Within PBEsol, the Ru-Pt-Cu-Al compound RuPtCuAl in Pmmm is found to have a calculated electronic band gap of 0.00 eV.
Within PBEsol, a substitutional tin impurity at the gallium site in Sc-Rh-Pt-Ga compound Sc₄Rh₂PtGa in R3̄m (1 out of 4) is found to have a near-Fermi-level density of states (DOS, window half-width ≈ 0.4 eV) of 0.571 states/eV per atom.
Within PBEsol, the (112̄0) facet of tantalum chromium boride (TaCrB₄) in P6/mmm (thickness t = 4.6 Å) is found to have a vacuum work function of 5.22 eV.
A neutral helium interstitial defect in MnCrSb₂O₈ in Cmmm (pure-element reservoirs, 24-atom supercell) was studied in HSE06 (remark: not the ground state; doubtful: it includes the strain energy of another functional's geometry), where its E_f equals 1.77 eV.
Within r2SCAN+rVV10, a substitutional zinc impurity at the indium site in calcium indium chloride (CaInCl₃) in Cmcm (1 out of 6) (remark: doubtful: the result may have an error that comes from the set-up or the analysis) is found to have a ⟨d⟩ from the doped site to its 8 NNs of 3.245 Å.
ordered MgAg₂Sn₀.₅Ge₀.₅Se₄ in C2 was studied in r²SCAN, where its optical absorption threshold at 10 per micron equals 1.876 eV, its optical reflectance for 589 nm light equals 30.30 %, its refractive index at a wavelength of 589 nm equals 3.027, its extinction coefficient at 589 nm equals 1.075, its refractive index at a wavelength of 193 nm equals 2.227 and its extinction coefficient at 193 nm equals 1.784.
MgVPd14 in P4/mmm was studied in MS0 (remark: doubtful: the result may have an error that comes from the set-up or the analysis), where its spin polarization around the Fermi energy equals -18.32 %.
dysprosium thallium selenide (DyTlSe₂) in R3̄m was studied in HSE06, where its calculated electronic band gap equals 0.00 eV.
A substitutional oxygen impurity at the nitrogen site (next to 2 Ta, 3 Ti and 1 Zr) in zirconium titanium tantalum nitride (ZrTi₂TaN₄) in P2/m (1 out of 16) was studied in HSE06, where its energy of substitution equals -1.54 eV.
Within PBE0, Al₂TeSeS₃ in Cm (remark: doubtful: it includes the strain energy of another functional's geometry) is found to have an enthalpy of mixing ΔH_mix from the C2/m end members Al₂Te₂S₃ and Al₂Se₂S₃ of -5.373 meV/atom.
ordered Hf₁.₅Zr₀.₅N₂O in Amm2 was studied in TPSSh (remark: doubtful: it includes the strain energy of another functional's geometry), where its enthalpy of mixing ΔH_mix from the I4/mmm end members Zr₂N₂O and Hf₂N₂O equals 0.972 meV/atom.
BiInRb₂Br₅Cl in P1 was studied in PBEsol, where its me* equals 0.33 m_0.